DFT results

BaGaH5 in P2_1 was studied in DFT (r2SCAN), where its enthalpy of formation equals -0.3 eV atom⁻¹.
PbZn4SSe4 in R3m was studied in MACE-MPA-0 (machine-learned potential), where its enthalpy of formation equals -0.6 eV atom⁻¹.
tin monoarsenide (SnAs) in C2/m was studied in rVV10, where its enthalpy of formation equals -0.1 eV atom⁻¹.
Nb4Rh4BiSb3 in P-43m was studied in DFT (r2SCAN), where its enthalpy of formation equals -0.4 eV atom⁻¹.